According to DFT-r2SCAN, intermetallic Ru7CoAl8 [Cmmm] has a lattice parameter a of 5.935 angstrom, a b of 8.388 angstrom and a c-axis lattice parameter of 8.391 angstrom.
According to SOGGA, intermetallic La2Ni2Ga [Cmmm] has an electronic density of states near the Fermi level (within about 0.4 eV) of 0.784 states/eV per atom.
At the MACE-MPA-0 (machine-learned potential) level, Re at the Nb position in WC-type NbN (1 in 18) shows a substitution energy E_sub of 2.71 eV.
According to HSEsol, the lead titanium tin oxide Pb3TiSn2O9 [P3m1] has a computed widest band gap in the vicinity of the Fermi level of 3.787 eV and a computed HOMO-LUMO energy gap ΔEHL of 3.787 eV.
At the N12 level, Sc2Hf5ZrN8 [I4/mmm] shows an electronic density of states near the Fermi level (within about 0.4 eV) of 0.283 states/eV per atom and an energy of mixing ΔE_mix (reference states: ScZr3N4 and ScHf3N4, both in space group Pm-3m) of -1.871 meV/atom.
At the DFT-PBEsol level, intermetallic Pt5Ag3 [Cmmm] shows an electronic density of states near the Fermi level (within about 0.4 eV) of 0.855 states/eV per atom.
At the PET-OMat-S+D3(BJ) (machine-learned potential) level, Cs4Na2Li2TeSe3 [Fmm2] shows a Voigt–Reuss–Hill shear modulus of 9.83 GPa, a Young's modulus E in the Hill approximation of 25.25 GPa, a highest zone-center phonon frequency of the computed cell of 284.7 cm^-1, an energy of mixing ΔE_mix (reference states: Cs2NaLiTe2 and Cs2NaLiSe2, both in space group P-4m2) of 8.314 meV/atom, a Poisson's ratio from the Hill-averaged bulk and shear moduli of 0.284 and a polycrystalline P-wave velocity of 2.816 km/s.
According to DFT-r2SCAN, Al at the In position in intermetallic Sr8MgIn2 [Immm] (1 in 6) has a substitution energy E_sub of 0.95 eV.